First-principles data

We ran HSE06 hybrid DFT on Rb3NaMg2Br8 in P-3m1 and found that its calculated bandgap is 5.31 eV.

When Tl3Bi2ScS6 in C2/m is calculated with HSE06 hybrid DFT, the calculated bandgap is 1.37 eV.

When Rb5SbO4Br2 in Amm2 is calculated with HSE06 hybrid DFT, the calculated bandgap is 3.86 eV.

We ran HSE06 hybrid DFT on Ce2SnS5 in Pbam and found that its calculated bandgap is 0.59 eV.

When Ir2InGa2 in I4/mmm is calculated with r2SCAN meta-GGA, the calculated bandgap is 0.00 eV.

We ran HSE06 hybrid DFT on KBaBiO4 in I4mm and found that its calculated bandgap is 2.43 eV.

When Nb3Rh2Ir3 in Immm is calculated with r2SCAN meta-GGA, the calculated bandgap is 0.00 eV.

We ran GW (G₀W₀@r²SCAN) on Ag2AlBSe4 in I-4 and found that its calculated bandgap is 2.55 eV.

We ran r2SCAN meta-GGA on WMoCr14 in P4/mmm and found that its calculated bandgap is 0.00 eV.

When Fe3GaN in Cmcm is calculated with HSE06 hybrid DFT, the calculated bandgap is 0.00 eV.

We ran r2SCAN meta-GGA on CsPr(CO3)2 in P-1 (remark: 4f levels left out) and found that its calculated bandgap is 5.22 eV.

We ran r²SCAN+rVV10 on NaPb2LaS4 in I4/mmm and found that its calculated bandgap is 1.12 eV.

When AsTe in C2 is calculated with r²SCAN+rVV10, the calculated bandgap is 0.69 eV.

When Cd3BeTe4 in I-42m is calculated with GW (G₀W₀@r²SCAN), the calculated bandgap is 2.35 eV.

When BaMnPF in P4/nmm is calculated with GW (G₀W₀@r²SCAN), the calculated bandgap is 1.80 eV.

When Y3NiPt2In3 in P-62m is calculated with r2SCAN meta-GGA, the calculated bandgap is 0.00 eV.

We ran r2SCAN meta-GGA on AcCmN2 in R-3m and found that its calculated bandgap is 0.00 eV.

We ran r2SCAN meta-GGA on TbCo9Si2 in I41/amd (remark: 4f levels left out) and found that its calculated bandgap is 0.00 eV.

We ran HSE06 hybrid DFT on CsHgBr in Fmmm and found that its calculated bandgap is 1.14 eV.

We ran r2SCAN meta-GGA on half-Heusler LuNiBi and found that its calculated bandgap is 0.21 eV.

When α-neodymium(III) sulfide is calculated with r2SCAN meta-GGA (remark: 4f levels left out), the calculated bandgap is 1.09 eV. As measured, Nd2S3 (phase not stated) has a band gap of 2.65 eV.

When AgNi3(HPO4)2(PO4) in C2/c is calculated with HSE06 hybrid DFT, the calculated bandgap is 4.71 eV.

We ran HSE06 hybrid DFT on Co3CrN4 in I-42m and found that its calculated bandgap is 0.00 eV.

We ran r²SCAN+rVV10 on C11H11FN2O in P21 and found that its calculated bandgap is 4.13 eV.

We ran HSE06 hybrid DFT on CoSc2TiO6 in R3 and found that its calculated bandgap is 4.02 eV.

When AgNiTc2O8 in C2/m is calculated with HSE06 hybrid DFT, the calculated bandgap is 0.00 eV.

When Sr2Pd4PtGe3 in P-4m2 is calculated with HSE06 hybrid DFT, the calculated bandgap is 0.00 eV.

We ran HSE06 hybrid DFT on ZrHSeI in R3m and found that its calculated bandgap is 2.25 eV.

When CsTl4Br5 in Immm is calculated with HSE06 hybrid DFT, the calculated bandgap is 3.23 eV.

When PdCuAuIn in F-43m is calculated with r2SCAN meta-GGA, the calculated bandgap is 0.00 eV.

We ran r2SCAN meta-GGA on Pd2CuIn4 in R-3m and found that its calculated bandgap is 0.00 eV.

We ran HSE06 hybrid DFT on C26H39Cl2N2O4Sc in C2 and found that its calculated bandgap is 4.26 eV.